| Compound | Space group | Case | Method | Remark | Result |
|---|---|---|---|---|---|
| a shorted capacitor of polar (Pca21) ZrO2 (001) on Ti-ended TiN(111) and under Mo(110) | - | 8 cation planes thick, rock-salt TiN and bcc Mo strained to fit the film, abrupt single-domain model, polarization counted from cubic fluorite, polarized away from the top interface, planes counted from the interface that the polarization points away from | r2SCAN+rVV10 | not checked against measurements | mean QTAIM charge of the cations in cation plane 7 2.64 e; mean QTAIM charge of the cations in cation plane 8 1.92 e |
| gaseous Co(SiCl3)(CO)4 | - | name: tetracarbonyl(trichlorosilyl)cobalt | binary-encounter-Bethe (BEB) theory on G0W0 levels//ωB97X-D3(BJ) | not checked against measurements | kiz (Maxwellian, Te = 2 eV) 4.5e-16 m³/s; kiz (Maxwellian, Te = 3 eV) 3.9e-15 m³/s; kiz (Maxwellian, Te = 5 eV) 2.8e-14 m³/s; kiz (Maxwellian, Te = 10 eV) 1.6e-13 m³/s |
| hexagonal La2O3 | P-3m1 | carbon-for-lanthanum substitution, net magnetization 0 μB (q = -1), 1 μB (q = -2), metastable geometry for q = -1 | DFT (r2SCAN) | it has rearranged away from the named sites; one charge is never the lowest (negative U); the same atoms are lower as another defect; from an extrapolated curve; such barriers missed their lab check, and real ones can be far lower | classical electron capture barrier at charge -1 from the configuration coordinate diagram 0.04 eV; nonradiative electron capture barrier in the Marcus approximation, charge state -1 before capture 0.05 eV |
| InAlP2 | P-4m2 | boron-for-aluminum substitution, Δμi = 0 for all elements, relative to the elemental phases | r2SCAN with HSE06 band edges | not checked against measurements | defect formation energy at mid-gap 2.28 eV; thermodynamically stable charge state at EF = E_VBM + Eg/2 0.00 e |
| HfO2(001) (monoclinic, aminated, 3.8 bridging NH2 + 3.8 bridging OH per nm²) | - | surface Hf atom (bonded to 5 O and N, and to O of the adsorbate; 1.3 Å below the adsorbate-free surface's top heavy atom) beside intact adsorbed RuO4, 0.95 nm⁻² coverage | HSE06 ΔSCF on r2SCAN+rVV10 geometries | its lab check passed, but had no case like this; the surface is metastable, as it has a lower form; less sure for a transition metal in a compound | XPS chemical shift of Hf 4f7/2 from the substrate component -0.15 eV |
| reaction Ti(N(CH3)2)3(Cp)* → Ti(N(CH3)2)3* + (Cp)* on Si-terminated C54-TiSi2(111) precovered with 13.2 H per nm² | - | supercell area of 1.82 nm² | rev-vdW-DF2 | this method missed its lab check on clean surfaces' barriers; the surface itself rearranges; counts from the reactant's rearranged layer; the top may be too high, as its layer is in a higher form than the reactant's; the search may have missed a lower arrangement of the layer; may include a further rebuilding of the surface | ETS relative to the gas-phase reactant 0.83 eV |
| wurtzite GaN | P6_3mc | nickel at an interstitial site, charge state +2, 2 unpaired electrons | HSE06 (partly with r2SCAN force constants) + T-matrix | not checked against measurements; the defect's scattering is probably a little low; a charged defect's resonance can depend on the cell's size; leaves out scattering by the defect's spin or reorientation | lowest frequency of resonant phonon scattering, identified from phase shifts, sharp or broad 3.7 THz |
| aqueous-phase [Ru(C3H3O4)(H2O)4]+ | - | octahedral, singlet, ligand bound by 2 carboxyl O, protonated at carboxyl O; ligand, in any protonation state: malonate | ωB97M-V/SMD//B3LYP-D4 with no outer waters | - | Ru partial atomic charge (IAO) 0.92 e; q_IAO(malonate) -0.58 e; IAO group charge averaged over the water ligands 0.17 e; IAO charge on the most positive H 0.440 e |
| Q³ α-cristobalite SiO2(101) surface (4.9 SiOH nm⁻²) | - | band of the O-H stretch of OH bonded to Hf (the highest in wavenumber of 3 such; one mode per cell) at the reacting site after the step O-Hf(C5H5)(OH)2* + H2O → O-Hf(OH)3* + CpH (earlier: HfCp(NMe2)3 binds at O-H and loses NMe2 as HNMe2, then H2O replaces the grafted group's NMe2 with OH, releasing HNMe2 (twice)), 1.6 nm² surface cell | r2SCAN+rVV10 | not checked against measurements; the product may have lower forms | integrated IR absorption intensity per cell, polarised along the surface normal 46 km/mol |
| hfac* → CF3C(O)CC(CF3)O* + H* on the Ir(100) surface | - | hfac: hexafluoroacetylacetonate | r2SCAN+rVV10//rev-vdW-DF2 | the same calculation in rev-vdW-DF2 missed its lab check | transition-state energy relative to the adsorbed reactant 0.73 eV |
| V_O + S near the interface of o-Hf0.5Zr0.5O2(100) on amorphous SiO2 | - | in orthorhombic Hf0.5Zr0.5O2, 0.7 Å from interface 1 | DFT (r2SCAN) | one site in one model; the defect moves or rebonds away from this site; includes a wider rearrangement of the stack; the same calculation in HSE06 missed its lab check | Et − EV (+6/+2, o-Hf0.5Zr0.5O2) 1.20 eV |
| the aqueous cleavage of the Ge-Si bond of Ge(SiH3)3-SiH3 (a cluster model of SiGe) by water (helped by NH3) | - | 3 further explicit waters, etchant at 1 mol/L, direct path with no adduct | ωB97M-V/SMD//B3LYP-D4 | this method missed its lab check; the change with temperature is unreliable; ωB97M-V's barriers for Ge and SiGe are far above those from measured etch rates | largest free energy barrier at 80 °C measured from the reactants or any preceding minimum 196.8 kJ mol⁻¹; log10 of the pseudo-first-order Eyring rate constant per bond in s⁻¹ at 80 °C and 1 mol/L etchant -16.2 |
| β-Ga2O3 | C2/m | pair made of an iron-for-gallium substitution and a germanium-for-gallium substitution, charge +1, spin 5/2, on the Ga site with 4 O at a mean 1.84 Å and the Ga site with 6 O at a mean 2.00 Å, about C1 symmetry, nucleus: O with 2 Ga at 1.84 to 1.95 Å and 1 Fe at 1.93 Å, 1.93 Å from the atom with the most spin | DD-PBE0 on HSE06 geometries | - | ¹⁷O isotropic hyperfine coupling constant -13.9 MHz; anisotropic ¹⁷O hyperfine coupling constant b (A∥ = a + 2b) -2.71 MHz; CQ(¹⁷O) 4.27 MHz; Voronoi atomic spin population ρ 0.153 electrons |
| α-Al2O3 | - | pair made of a gallium-for-aluminum substitution and a lanthanum-for-aluminum substitution, charge +2, spin 1, about C1 symmetry, nucleus: Ga with 5 O at 1.82 to 2.13 Å, part of the defect, 2.37 Å from the atom with the most spin | DD-PBE0 on HSE06 geometries | - | CQ(⁶⁹Ga) 29.8 MHz; Voronoi atomic spin population ρ -0.007 electrons |
| amorphous-phase Ti36Si24O40 | - | melt-quench model | r2SCAN on PBEsol geometries | its elements have begun to separate, so it may depend on the cell's size; a learned potential made the glass | rough Ti-derived fraction of the atom-projected DOS at the Fermi level 89 %; rough Si-derived fraction of the atom-projected DOS at the Fermi level 6 %; rough O-derived fraction of the atom-projected DOS at the Fermi level 5 % |
| the reaction CH2CH(CH)O* → CHCH(CH)O* + H* on Rh(100) | - | - | harmonic transition-state theory on RPBE//rev-vdW-DF2 | - | log10 of the forward rate constant in s⁻¹ at 200 °C 6.5; log10 of the forward rate constant in s⁻¹ at 300 °C 7.7; log10 of the forward rate constant in s⁻¹ at 400 °C 8.5; log10 of the reverse reaction rate per site in s⁻¹ at unit coverages and 300 °C 8.2 |
| HfZrO4 | Pc | pair made of an yttrium-for-zirconium substitution and hydrogen at an interstitial site, polar orthorhombic phase, Hf and Zr in alternate (001) planes, charge +1, spin 1/2, about C1 symmetry, nucleus: Zr with 7 O at 2.07 to 2.20 Å and 1 H at 2.43 Å, 3.2 Å from the atom with the most spin | DD-PBE0 on HSE06 geometries | a lower, rearranged state exists; the isotropic part lacks core polarization | Zr-91 spin-dipolar hyperfine constant A_dip (A∥ = A_iso + 2A_dip) -0.20 MHz |
| adlayer of CuCp on Al/Cu-terminated η2-CuAl(001) (axes b < c < a) | - | supercell area of 1.48 nm² | RPBE//rev-vdW-DF2 | not checked against measurements | E_f per adsorbate at 4.7 nm⁻² (average, referenced to Cu(s), CH4(g) and H2(g)) 7.34 eV |
| Hf(OH)3–OHf(OH)3 + H2O (aqueous Hf–O cleavage, HfO2 cluster model) | - | no additional explicit waters, 1 M etchant, hydrolysis path | ωB97M-V/SMD//B3LYP-D4 | this method missed its lab check; the change with temperature is unreliable; the metal has fewer neighbors than in many solids, so may react far more easily than its film; the metal may hold too few waters; ωB97M-V's barriers on metals are below measured ones; forms with a further bridge, which can be much lower, were left out | largest free energy barrier at 80 °C measured from the reactants or any preceding minimum 53.1 kJ mol⁻¹; common logarithm of the transition-state theory (TST) rate per bond per second in pure water at 80 °C 5.0; largest free energy barrier at 160 °C measured from the reactants or any preceding minimum 53.7 kJ mol⁻¹; common logarithm of the transition-state theory (TST) rate per bond per second in pure water at 160 °C 6.5 |
| uncoated MgO(100) substrate | - | ordered monolayer of the sulfonic acid C10H5F17O3S (R-SO3H → RSO3* + H*, R = 1H,1H,2H,2H-perfluorodecyl, H* on a surface anion) | BEEF-vdW on rev-vdW-DF2 geometries | this kind of calculation missed its lab check | grafting density σ with minimum energy per molecule (σ = 2.84, 3.25 or 3.79) 3.79 molecules/nm² |
| Ca4Ti3O10 (Ruddlesden-Popper) | - | (001) film at +2% biaxial strain, space group Pc, the ideal Ruddlesden-Popper cell's axes a ≤ b, single domain at 0 K and fixed strain | r2SCAN+rVV10 with PBEsol's Born charges and ε∞ | this method missed its lab check; the Ruddlesden-Popper cell can't hold tilts that may lower it; the cell is polar, so this may be a frozen ferroelectric's response | large-signal out-of-plane permittivity over ±1 MV/cm 29.3; P_ind normal to the film (E = 1 MV/cm, stiffer sense) 2.50 μC/cm2; stored energy density at an out-of-plane field of 1 MV/cm in the stiffer direction 1.25 J/cm³ |
| amorphous In-Ga-Zn-O (In:Ga:Zn = 1:3:2) | - | In atom (bonded to 6 O; 3.89 Å from the defect) at an O vacancy holding one H (charge -1; as H on metal; the missing O was bonded to 2 Ga and 2 Zn; nearest metals Ga at 1.8 Å, Zn at 2.2 Å, Ga at 2.4 Å, Zn at 3.3 Å and Ga at 3.6 Å) | HSE06 on r2SCAN geometries | such values missed their lab check, which had only other elements; a learned potential made the glass; metals trap two of the electrons, and in HSE06 such forms are almost never as stable as charge +1 | ¹¹⁵In quadrupole coupling C_Q (eQV_zz/h) 235 MHz |
| amorphous indium-gallium oxide (3:1 In:Ga) | - | Ga atom (bonded to 4 O; 2.90 Å from the defect) at an O vacancy holding one H (charge +1; as H on metal; the missing O was bonded to 4 In; nearest metals In at 2.2 Å, In at 2.4 Å, In at 2.6 Å, In at 2.7 Å and Ga at 2.9 Å) | DFT (r2SCAN) | such values missed their lab check; a learned potential made the glass | NQCC C_Q for Ga-71 21.5 MHz; EFG tensor asymmetry 0.28 |
| Ga3AlP4 | P-43m | boron-for-aluminum substitution, ordered phase of the alloy | DFT (r2SCAN) | - | Bader charge of the B atom in charge state 0 0.56 e |